* UCs2O2Br4 (P21/c): r2SCAN+rVV10 shifted to the HSE06 gap refractive index at long wavelengths 1.78, electronic permittivity 3.18, refractive index at 589 nm 1.83, birefringence at long wavelengths 0.041, birefringence at 589 nm 0.062, Abbe number 19
* FeNa4KO4 (Pbca): r2SCAN+U shifted to the HSE06 gap refractive index at long wavelengths 1.69, electronic permittivity 2.86, refractive index at 589 nm 1.74, birefringence at long wavelengths 0.018, birefringence at 589 nm 0.021, Abbe number 20
* AsOF (P21/c): r2SCAN+rVV10 shifted to the HSE06 gap refractive index at long wavelengths 1.75, electronic permittivity 3.08, refractive index at 589 nm 1.79, birefringence at long wavelengths 0.146, birefringence at 589 nm 0.159, Abbe number 35
* RuLiRbF6 (P312): r2SCAN shifted to the HSE06 gap refractive index at long wavelengths 1.50, electronic permittivity 2.26, refractive index at 589 nm 1.52, birefringence at long wavelengths 0.012, birefringence at 589 nm 0.016, onset of direct absorption at 1 per μm 2.57 eV
* InTl2CsF6 (R-3m): r2SCAN shifted to the HSE06 gap refractive index at long wavelengths 1.61, electronic permittivity 2.59, refractive index at 589 nm 1.63, birefringence at long wavelengths 0.016, birefringence at 589 nm 0.018, Abbe number 35
* Ga2Ag2Te3Se (C2): r2SCAN+rVV10 shifted to the HSE06 gap refractive index at long wavelengths 2.96, electronic permittivity 8.77, refractive index at 589 nm 3.49, birefringence at long wavelengths 0.015, birefringence at 589 nm 0.091, onset of direct absorption at 1 per μm 1.42 eV
* CuF (I41/amd): r2SCAN shifted to the HSE06 gap refractive index at long wavelengths 2.06, electronic permittivity 4.25, refractive index at 589 nm 2.22, birefringence at long wavelengths 0.011, birefringence at 589 nm 0.011, onset of direct absorption at 1 per μm 2.92 eV
* ScCuOSe (P2221): r2SCAN shifted to the HSE06 gap refractive index at long wavelengths 2.42, electronic permittivity 5.88, refractive index at 589 nm 2.69, birefringence at long wavelengths 0.083, birefringence at 589 nm 0.031, onset of direct absorption at 1 per μm 2.19 eV
* AlIrVHf (F-43m): r2SCAN shifted to the HSE06 gap refractive index at long wavelengths 3.93, electronic permittivity 15.5, refractive index at 589 nm 4.68, onset of direct absorption at 1 per μm 1.91 eV, calculated onset above band gap 0.45 eV, onset of direct absorption at 10 per μm 2.58 eV
* HfSe2O6 (R3): r2SCAN+rVV10 shifted to the HSE06 gap refractive index at long wavelengths 1.86, electronic permittivity 3.45, refractive index at 589 nm 1.89, birefringence at long wavelengths 0.144, birefringence at 589 nm 0.154, Abbe number 38
* SnBe2GeAs4 (I-4): r2SCAN shifted to the HSE06 gap refractive index at long wavelengths 3.28, electronic permittivity 10.7, refractive index at 589 nm 3.93, birefringence at long wavelengths 0.100, birefringence at 589 nm 0.183, onset of direct absorption at 1 per μm 2.03 eV
* LiH2SeI (Pmma): r2SCAN+rVV10 shifted to the HSE06 gap refractive index at long wavelengths 1.95, electronic permittivity 3.80, refractive index at 589 nm 2.01, birefringence at long wavelengths 0.236, birefringence at 589 nm 0.275, Abbe number 22
* K3AlP2O8 (C2/m): r2SCAN shifted to the HSE06 gap refractive index at long wavelengths 1.60, electronic permittivity 2.56, refractive index at 589 nm 1.61, birefringence at long wavelengths 0.018, birefringence at 589 nm 0.019, Abbe number 86
* ZnSrF6 (P-1): r2SCAN shifted to the HSE06 gap refractive index at long wavelengths 1.82, electronic permittivity 3.31, refractive index at 589 nm 2.12, birefringence at long wavelengths 0.724, birefringence at 589 nm 1.155, onset of direct absorption at 1 per μm 2.34 eV
* BaAl2O4 (Pnma): r2SCAN shifted to the HSE06 gap refractive index at long wavelengths 1.85, electronic permittivity 3.44, refractive index at 589 nm 1.88, birefringence at long wavelengths 0.004, birefringence at 589 nm 0.009, Abbe number 49; vs measured: BaAl2O4 (P63): refractive index = 1.683 (at 589 nm)
* FeCs2Cl4 (I4/mmm): r2SCAN+U+rVV10 shifted to the HSE06 gap refractive index at long wavelengths 1.72, electronic permittivity 2.97, refractive index at 589 nm 1.75, birefringence at long wavelengths 0.010, birefringence at 589 nm 0.011, Abbe number 37
* LiNpNSe (R-3m): r2SCAN shifted to the HSE06 gap refractive index at long wavelengths 2.81, electronic permittivity 7.87, refractive index at 589 nm 3.53, birefringence at long wavelengths 0.232, birefringence at 589 nm 0.868, onset of direct absorption at 1 per μm 2.10 eV
* FeKCs2OF5 (I4mm): r2SCAN+U shifted to the HSE06 gap refractive index at long wavelengths 1.61, electronic permittivity 2.60, refractive index at 589 nm 1.64, birefringence at long wavelengths 0.174, birefringence at 589 nm 0.200, Abbe number 33
* TlKH2Cl4 (I422): r2SCAN shifted to the HSE06 gap refractive index at long wavelengths 1.78, electronic permittivity 3.17, refractive index at 589 nm 1.82, birefringence at long wavelengths 0.093, birefringence at 589 nm 0.098, Abbe number 30
* SrAcAsSe (R3m): r2SCAN+rVV10 shifted to the HSE06 gap refractive index at long wavelengths 2.68, electronic permittivity 7.21, refractive index at 589 nm 3.19, birefringence at long wavelengths 0.081, birefringence at 589 nm 0.023, onset of direct absorption at 1 per μm 1.76 eV
* C11H14O2S (P21): r2SCAN+rVV10 shifted to the HSE06 gap refractive index at long wavelengths 1.73, electronic permittivity 2.98, refractive index at 589 nm 1.75, birefringence at long wavelengths 0.161, birefringence at 589 nm 0.177, Abbe number 36
* NpYTl2Cl8 (P2/m): r2SCAN+rVV10 shifted to the HSE06 gap refractive index at long wavelengths 1.80, electronic permittivity 3.24, refractive index at 589 nm 1.84, birefringence at long wavelengths 0.116, birefringence at 589 nm 0.130, Abbe number 29
* Mo3Li2S4 (P1): r2SCAN shifted to the HSE06 gap refractive index at long wavelengths 3.32, electronic permittivity 11.0, refractive index at 589 nm 3.91, birefringence at long wavelengths 0.068, birefringence at 589 nm 0.144, onset of direct absorption at 1 per μm 2.29 eV
* beta-K2CO3 (C2/c): r2SCAN shifted to the HSE06 gap refractive index at long wavelengths 1.53, electronic permittivity 2.34, refractive index at 589 nm 1.54, birefringence at long wavelengths 0.111, birefringence at 589 nm 0.118, Abbe number 67; vs measured: K2CO3 (monoclinic, P21/c): refractive index = 1.531 (at 589 nm)
* TcGd6O12 (R-3): r2SCAN shifted to the HSE06 gap refractive index at long wavelengths 2.23, electronic permittivity 4.97, refractive index at 589 nm 2.32, birefringence at long wavelengths 0.055, birefringence at 589 nm 0.042, onset of direct absorption at 1 per μm 1.70 eV
* Sr2AcPaO6 (P21/c): r2SCAN shifted to the HSE06 gap + SOC refractive index at long wavelengths 1.88, electronic permittivity 3.55, refractive index at 589 nm 1.91, birefringence at long wavelengths 0.026, birefringence at 589 nm 0.028, Abbe number 46
* LiK2CsBr4 (Cmcm): r2SCAN+rVV10 shifted to the HSE06 gap refractive index at long wavelengths 1.63, electronic permittivity 2.66, refractive index at 589 nm 1.66, birefringence at long wavelengths 0.006, birefringence at 589 nm 0.006, Abbe number 39
* BiGaAl2Se6 (C2/c): r2SCAN+rVV10 shifted to the HSE06 gap refractive index at long wavelengths 2.61, electronic permittivity 6.82, refractive index at 589 nm 2.86, birefringence at long wavelengths 0.170, birefringence at 589 nm 0.244, onset of direct absorption at 1 per μm 2.69 eV
* SnAgAsS4 (Imma): r2SCAN shifted to the HSE06 gap refractive index at long wavelengths 3.12, electronic permittivity 9.72, refractive index at 589 nm 3.71, birefringence at long wavelengths 0.059, birefringence at 589 nm 0.043, onset of direct absorption at 1 per μm 1.73 eV
* BiCs (P21/c): r2SCAN+rVV10 shifted to the HSE06 gap refractive index at long wavelengths 3.09, electronic permittivity 9.54, refractive index at 589 nm 3.43, birefringence at long wavelengths 0.749, birefringence at 589 nm 1.079, onset of direct absorption at 1 per μm 0.85 eV
* NiS2O6 (R3): r2SCAN+U+rVV10 shifted to the HSE06 gap refractive index at long wavelengths 1.73, electronic permittivity 2.99, refractive index at 589 nm 1.75, birefringence at long wavelengths 0.073, birefringence at 589 nm 0.076, Abbe number 52
* CaV(AsO4)2 (C2/m): r2SCAN+U shifted to the HSE06 gap refractive index at long wavelengths 1.90, electronic permittivity 3.62, refractive index at 589 nm 1.96, birefringence at long wavelengths 0.105, birefringence at 589 nm 0.123, Abbe number 22